{"formula": "In2SSe", "sg": "P63mc", "case": "nitrogen replacing sulfur, 1 in 8", "xc": "HSE06", "remark": "doubtful", "computed largest gap near EF [eV]": 0.601}
{"formula": "Zn2C", "sg": "Pnnm", "xc": "r²SCAN", "N(E) within ~0.4 eV of EF [states/eV per atom]": 0.090}
{"formula": "Li3NbS3Te", "sg": "R3m", "xc": "PBEsol", "longitudinal sound velocity vl (polycrystalline) [km/s]": 2.753, "transverse wave speed cT in a polycrystalline solid [km/s]": 1.523, "Debye temperature derived from elastic moduli [K]": 164.8}
{"formula": "marcasite-type RuTe2", "sg": "Pnnm", "xc": "r²SCAN", "remark": "doubtful: it includes the strain energy of another functional's geometry", "formation enthalpy [eV/atom]": -0.40, "observed": "RuTe2 (pyrite type, Pa-3): formation enthalpy = -0.618 eV/atom (298 K)"}
{"formula": "MoRuSi", "sg": "F-43m", "case": "(110) face, 8.1 Å film", "xc": "r²SCAN", "electron work function [eV]": 4.38}
{"formula": "MoN3W2", "sg": "P-6m2", "case": "neutral tungsten-on-molybdenum antisite defect, 24-atom cell, from the pure elements", "xc": "PBEsol", "formation energy E_f [eV]": 0.49}
{"formula": "CoLaO3", "sg": "R-3c", "case": "neutral vacant cobalt site, 40-atom cell", "xc": "PBE", "N(E) within ~0.4 eV of EF [states/eV per atom]": 0.616}
{"formula": "CoGePtSi", "sg": "P21", "case": "(100) face, 8.9 Å film", "xc": "LDA", "electron work function [eV]": 4.87}
{"formula": "As4In6PSb", "sg": "Cm", "xc": "PET-OMat-S (machine-learned potential)", "compression modulus [GPa]": 47}
{"formula": "K2Au2GeSe4", "case": "(010) film, about 10 Å thick (on the ordered crystal's own axes)", "xc": "r²SCAN", "computed minimum direct band gap [eV]": 1.815}
{"formula": "GeMoSi5W2", "sg": "P1", "xc": "PBE", "computed bandgap [eV]": 0.00}
{"formula": "FeSi2V", "sg": "P21", "case": "(100) face, 9.1 Å film", "xc": "PBEsol", "remark": "doubtful", "N(E) within ~0.2 eV of EF [states/eV per atom]": 1.031}
{"formula": "HfO4Zr", "sg": "P21/m", "case": "(010) face, 7.2 Å film", "xc": "PBEsol", "surface energy [J/m2]": 1.14}
{"formula": "CuSn2Zr", "sg": "P4/nmm", "case": "(100) face, 6.2 Å film", "xc": "PBEsol", "surface energy [J/m2]": 1.44}
{"formula": "CuNiO4", "sg": "Imma", "case": "gallium replacing nickel, 1 in 4", "xc": "PBEsol", "lattice parameter a [Å]": 5.612, "b [Å]": 5.746, "lattice constant c [Å]": 8.004, "⟨d⟩ from the doped site to its 6 NNs [Å]": 1.985, "relative change in volume per atom [%]": 1.374}
{"formula": "GeSiSn2", "sg": "Pmm2", "case": "arsenic replacing tin (next to 2 Ge and 2 Sn), under +0.5% of biaxial strain in the (001) plane ({001} on the underlying tetragonal axes), 25% As", "xc": "PBE", "N(E) within ~0.4 eV of EF [states/eV per atom]": 0.334}
{"formula": "AlInN2", "sg": "P3m1", "case": "(11-20) face, 10.0 Å film", "xc": "PBE+D3", "electron affinity [eV]": 4.30}
{"formula": "As6In8PSb", "sg": "Cm", "xc": "PET-MAD-S 1.6 (machine-learned potential)", "compression modulus [GPa]": 55}
{"formula": "cubic Sc2O3", "sg": "Ia-3", "case": "neutral Sc interstitial, 40-atom cell", "xc": "RPBE", "remark": "doubtful", "net magnetic moment of the simulation cell (spin only) [μB]": 1}
{"formula": "B2 TiZn", "sg": "Pm-3m", "case": "(110) surface, 8.8 Å film", "xc": "PBEsol", "electron work function [eV]": 4.63}
{"formula": "rock-salt HfN", "xc": "optB86b-vdW", "N(E) within ~0.4 eV of EF [states/eV per atom]": 0.308}
{"formula": "Al2N3Y", "sg": "Cmc21", "case": "(110) face, 10.0 Å film", "xc": "rev-vdW-DF2", "electron affinity [eV]": 2.20}
{"formula": "I8Pb3Sn", "sg": "P2/m", "xc": "LDA", "electron band mass [m_0]": 0.31}
{"formula": "Ge3Pb", "sg": "P3m1", "case": "(11-20) face, 10.5 Å film", "xc": "PBE+D3", "remark": "doubtful: it includes the strain energy of another functional's geometry", "surface energy [J/m2]": 0.63}
{"formula": "Be2Cr", "sg": "P63/mmc", "xc": "vdW-DF-cx", "remark": "doubtful: it includes the strain energy of another functional's geometry", "formation enthalpy [eV/atom]": -0.24}
{"formula": "BiSSbTe2", "sg": "R3m", "xc": "r2SCAN+D3(BJ)", "remark": "doubtful: it includes the strain energy of another functional's geometry", "formation enthalpy [eV/atom]": -0.21}
{"formula": "Ca2GeSn", "sg": "Amm2", "case": "(010) face, 7.1 Å film", "xc": "PET-OMat-S (machine-learned potential)", "surface energy [J/m2]": 0.76}
{"formula": "AsGa3Sb2", "sg": "Imm2", "case": "neutral arsenic-on-gallium antisite defect (next to 2 As and 2 Sb), 30-atom cell, from the pure elements", "xc": "PET-OMAD-S (machine-learned potential)", "formation energy E_f [eV]": 1.37}
{"formula": "Hf2ZrSe6", "sg": "P-3m1", "case": "neutral Zr vacancy, 36-atom cell", "xc": "PBE", "remark": "doubtful", "net magnetic moment of the simulation cell (spin only) [μB]": 0.223, "maximum site-projected spin moment [μB]": 0.048}
{"formula": "Heusler Co2SnZr", "sg": "Fm-3m", "case": "(110) face, 8.8 Å film", "xc": "PBEsol", "remark": "doubtful", "spin polarization near EF [%]": -0.39}
{"formula": "Ni", "sg": "Fm-3m", "case": "(111) face, 8.0 Å film", "xc": "PW91", "N(E) within ~0.2 eV of EF [states/eV per atom]": 1.860, "spin polarization near EF [%]": -81.20, "maximum site-projected spin moment [μB]": 0.662}
{"formula": "Cs2PtI6", "sg": "Fm-3m", "case": "(111) surface, 6.5 Å film", "xc": "PBE", "electron affinity [eV]": 4.40}